First-principles data

TiGeSi [C2/c], dilute C-for-Si substitution (C_Si) by r2SCAN -> ΔV on adding the solute -6.0 Å³ per solute atom